{"compound": "C-type CrP3O9", "space_group": "Cc", "method": "DFT-HSE06", "calculated E_gap [eV]": 5.21}
{"compound": "orthorhombic Sc5HfAl2", "space_group": "Pbam", "method": "DFT-r2SCAN", "magnetic moment [μB/atom]": 0.44}
{"compound": "hexagonal V3WS6", "space_group": "P6_322", "method": "DFT-r2SCAN", "per-atom electron population of the occupied W(5d) states": 5.0, "occupied W 5d band center relative to the valence band maximum [eV]": -3.31, "per-atom electron population of the occupied V(3d) states": 3.9, "occupied V 3d band center relative to the valence band maximum [eV]": -2.69, "per-atom electron population of the occupied S(3p) states": 4.5, "occupied S 3p band center relative to the valence band maximum [eV]": -4.67}
{"compound": "monoclinic K2HgReCl8", "space_group": "P2/m", "method": "r²SCAN+rVV10", "convex hull distance ΔE_hull [meV/atom]": 78, "cohesive energy per atom [eV per atom]": 3.12, "density [g/cm³]": 3.54, "formation energy with SOC [eV per atom]": -1.352}
{"compound": "hexagonal BaH6F8", "space_group": "P-62c", "method": "DFT-r2SCAN", "c-axis hole mass m_h,c [mₑ]": 15}
{"compound": "triclinic C19H21NO3", "space_group": "P1", "method": "r²SCAN+rVV10 shifted to the HSE06 gap", "principal refractive index at 589 nm (9° from b)": 1.69, "index of refraction at 589 nm along a principal axis tilted 15° from a": 1.73, "refractive index n for 589 nm light polarised almost normal to the a–b plane": 1.84}
{"compound": "tetragonal WRu5Ga4", "space_group": "P4/mmm", "method": "DFT-r2SCAN", "mean Bader charge on tungsten atoms [e]": 0.83, "mean Bader charge on ruthenium atoms [e]": -0.61, "mean Bader charge on gallium atoms [e]": 0.55}
{"compound": "orthorhombic CaPtAg", "space_group": "Cmcm", "method": "DFT-r2SCAN", "d_NN(Pt–Ag) [angstrom]": 2.79, "d_NN(Ca–Pt) [angstrom]": 2.93}
{"compound": "monoclinic SrReO4F", "space_group": "C2/m", "method": "DFT-r2SCAN", "electron mass 14° off the [10−1] direction [mₑ]": 2.6, "electron m* (∥ b) [mₑ]": 3.0, "electron mass 4° off the [101] direction [mₑ]": 3.0}
{"compound": "orthorhombic Na2DyWO4(PO4)", "space_group": "Ibca", "method": "r²SCAN shifted to the HSE06 gap", "real part of the refractive index for E ∥ a at 589 nm": 1.71, "refractive index n_b at 589 nm": 1.75, "c-axis refractive index at 589 nm": 1.72}
{"compound": "monoclinic Ca6As2PCl3", "space_group": "C2/m", "method": "r²SCAN+rVV10 shifted to the HSE06 gap", "n(0)": 2.35, "clamped-ion dielectric permittivity ε(∞)": 5.50, "index of refraction at 589 nm": 2.67, "Δn (long-wavelength limit)": 0.054, "Δn at 589 nm": 0.206, "direct absorption edge (α = 1 μm⁻¹) [eV]": 2.28}
{"compound": "hexagonal TiW2AlC2", "space_group": "P6_3/mmc", "method": "DFT-r2SCAN", "calculated E_gap [eV]": 0.00}